According to AMSET without the carriers' screening of phonons (r²SCAN's bands fitted to HSE06's, with spin-orbit coupling), As₂Te₂Se (R3̄m, rhombohedral) has a S (AMSET, p = 10¹⁹ cm⁻³, T = 600 K) of 421 μV/K and a polar optical phonon scattering rate of holes in the pure crystal at 600 K of 85.2 per ps.

At the AMSET without the carriers' screening of phonons (r²SCAN's bands fitted to HSE06's, with spin-orbit coupling) level, pyrite-type CdSe₂ (temperature: 600, bands: hse06, carriers: holes, doping: 19) shows a S (AMSET, p = 10¹⁹ cm⁻³, T = 600 K) of 430 μV/K, a peak thermoelectric power factor (PF) for holes calculated with AMSET at 600 K of 21.0 μW/(cm K²), an AMSET best-axis power factor S²σ at optimal hole doping at 600 K of 21.0 μW/(cm K²), a p-type power factor anisotropy at 600 K (AMSET, best-axis peak over worst-axis value at the same doping) of 1.0 and a maximum p-type thermoelectric figure of merit at 600 K (assumed κL) of 0.75.

According to AMSET without the carriers' screening of phonons (r²SCAN's bands fitted to HSE06's, with spin-orbit coupling), petzite Ag₃AuTe₂ has a S (AMSET, p = 10¹⁹ cm⁻³, T = 600 K) of 391 μV/K, a polar optical phonon scattering rate of holes in the pure crystal at 600 K of 93.8 per ps and a relative contribution of polar optical phonons to hole scattering in the pure crystal at 600 K of 82 %.

At the AMSET without the carriers' screening of phonons (r²SCAN's bands fitted to HSE06's, without spin-orbit coupling) level, Ba₄Bi₂O (I4mm, tetragonal) (temperature: 600, bands: hse06, carriers: holes, doping: 19) shows a S (AMSET, p = 10¹⁹ cm⁻³, T = 600 K) of 367 μV/K, a peak thermoelectric power factor (PF) for holes calculated with AMSET at 600 K of 7.9 μW/(cm K²), an AMSET best-axis power factor S²σ at optimal hole doping at 600 K of 11.8 μW/(cm K²), a p-type power factor anisotropy at 600 K (AMSET, best-axis peak over worst-axis value at the same doping) of 42.5 and a maximum p-type thermoelectric figure of merit at 600 K (assumed κL) of 0.40.

According to AMSET without the carriers' screening of phonons (r²SCAN's bands fitted to HSE06's, with spin-orbit coupling), LuZnGaO₄ (P2/m, monoclinic) (temperature: 600, bands: hse06, carriers: holes, doping: 19) has a S (AMSET, p = 10¹⁹ cm⁻³, T = 600 K) of 558 μV/K, a peak thermoelectric power factor (PF) for holes calculated with AMSET at 600 K of 2.7 μW/(cm K²), an AMSET best-axis power factor S²σ at optimal hole doping at 600 K of 4.1 μW/(cm K²), a p-type power factor anisotropy at 600 K (AMSET, best-axis peak over worst-axis value at the same doping) of 2.3 and a maximum p-type thermoelectric figure of merit at 600 K (assumed κL) of 0.15.

At the AMSET without the carriers' screening of phonons (r²SCAN's bands fitted to HSE06's, with spin-orbit coupling) level, InGeSe (R-3m) shows a S (AMSET, p = 10¹⁹ cm⁻³, T = 600 K) of 289 μV/K, a polar optical phonon scattering rate of holes in the pure crystal at 600 K of 56.2 per ps, a relative contribution of polar optical phonons to hole scattering in the pure crystal at 600 K of 87 % and an electrical conductivity σ computed with AMSET for 10¹⁹ cm⁻³ hole doping at 600 K of 111 S/cm.

According to AMSET without the carriers' screening of phonons (r²SCAN's bands fitted to HSE06's, with spin-orbit coupling), ZnGa₂GeN₄ (Pmn2₁, orthorhombic) (temperature: 600, bands: hse06, carriers: holes, doping: 19) has a S (AMSET, p = 10¹⁹ cm⁻³, T = 600 K) of 480 μV/K, a peak thermoelectric power factor (PF) for holes calculated with AMSET at 600 K of 12.3 μW/(cm K²), an AMSET best-axis power factor S²σ at optimal hole doping at 600 K of 13.9 μW/(cm K²), a p-type power factor anisotropy at 600 K (AMSET, best-axis peak over worst-axis value at the same doping) of 1.2 and a maximum p-type thermoelectric figure of merit at 600 K (assumed κL) of 0.54.

At the AMSET without the carriers' screening of phonons (r²SCAN's bands fitted to HSE06's, with spin-orbit coupling) level, AgZnGaTe₃ (C222₁, orthorhombic) (temperature: 600, bands: hse06, carriers: holes, doping: 19) shows a S (AMSET, p = 10¹⁹ cm⁻³, T = 600 K) of 355 μV/K, a peak thermoelectric power factor (PF) for holes calculated with AMSET at 600 K of 18.0 μW/(cm K²), an AMSET best-axis power factor S²σ at optimal hole doping at 600 K of 19.0 μW/(cm K²), a p-type power factor anisotropy at 600 K (AMSET, best-axis peak over worst-axis value at the same doping) of 1.2 and a maximum p-type thermoelectric figure of merit at 600 K (assumed κL) of 0.67.